First-principles data

MgAl$_{2}$Se$_{2}$S$_{2}$ (C2, #5); TM; calculated band gap 2.74 eV